Calculated properties

RPBE predicts that Al at the (210)[001] Σ5 STGB of bcc W (solute coverage 1.11 atoms/nm²) (remark: the same calculation in r2SCAN missed its lab check) has an energy change on moving the solute from its most stable bulk W site to the most stable segregation site (negative if bound) of -0.82 eV.